First-principles data

r2SCAN run on galena (PbS) (Fm-3m) finished: bulk modulus = 58 GPa; vs experiment: bulk modulus 52.8 GPa
r2SCAN run on Cr2Ga (I4/mmm, No. 139) finished: bulk modulus = 209 GPa
PET-OMat-S (machine-learned potential) run on ZrScCu2Si2 (Pmn2_1, No. 31), 2:2 superlattice finished: bulk modulus = 128 GPa
MACE-MPA-0 (machine-learned potential) run on K2BiSbS2Te2 (Pm, No. 6), 1:1 superlattice finished: bulk modulus = 23 GPa
PET-OMAD-S (machine-learned potential) run on TiV2MoN2 (Imm2, No. 44) finished: bulk modulus = 170 GPa
PET-OMat-S (machine-learned potential) run on MnCo3Al4 (P4/mmm, No. 123) finished: bulk modulus = 162 GPa
SevenNet-0 (machine-learned potential) run on OsMnSn4 (I422, No. 97) finished: bulk modulus = 74 GPa
LDA run on HfZrB4 (P6/mmm, No. 191), 1:1 superlattice finished: bulk modulus = 272 GPa
GFN1-xTB (tight binding) run on zinc-blende SiSn finished: bulk modulus = 64 GPa
PET-OMat-S (machine-learned potential) run on HfTiCr4 (F-43m, No. 216), 1:1 superlattice finished: bulk modulus = 194 GPa
PET-OMat-S (machine-learned potential) run on FeRuPt (I4mm, No. 107) (remark: not the ground state) finished: bulk modulus = 213 GPa
PBEsol run on EuLiTeH (P4/nmm, No. 129) finished: bulk modulus = 39 GPa
GFN1-xTB (tight binding) run on 3R-niobium diselenide (remark: doubtful: it relaxed to a cell whose proportions differ from the given one's by over 8%) finished: bulk modulus = 62 GPa; vs experiment: NbSe2 (P63/mmc): bulk modulus 41 GPa
EAM (force field) run on FePd2Cu (P4/mmm, No. 123) finished: bulk modulus = 165 GPa
SevenNet-0 (machine-learned potential) run on AlGaTe2 (P4/mmm, No. 123), 1:1 superlattice finished: bulk modulus = 44 GPa
PET-OMat-S (machine-learned potential) run on Nb2NiPtGe2 (Pmc2_1, No. 26), 1:1 superlattice finished: bulk modulus = 193 GPa
EAM (force field) run on Zr2TaAu (P4/mmm) finished: bulk modulus = 129 GPa
PBEsol run on YInAl2 (P4/mmm, No. 123) finished: bulk modulus = 74 GPa
LDA run on Pb2SeS (P4/mmm), 1 + 1 superlattice finished: bulk modulus = 62 GPa
SevenNet-0 (machine-learned potential) run on CaMgPN3 (Cm, No. 8), 1:1 superlattice finished: bulk modulus = 130 GPa
PET-OMat-S (machine-learned potential) run on TaNbFe4Pt2 (P4/mmm, No. 123), 1:1 superlattice finished: bulk modulus = 90 GPa
PET-OMat-S (machine-learned potential) run on NdCo2Cd (Pmma, No. 51) finished: bulk modulus = 78 GPa
SevenNet-l3i5 (machine-learned potential) run on Yb2PdPtSb2 (Pmn2_1, No. 31), 2:2 superlattice finished: bulk modulus = 74 GPa
PET-MAD-S 1.6 (machine-learned potential) run on BaGa3Si (I4mm, No. 107) finished: bulk modulus = 53 GPa